Simulation summary

1. GaVHf (I4/mmm, tetragonal): r²SCAN magnitude of the spin contribution to the vanadium magnetic moment in the presence of SOC 1.50 μ_B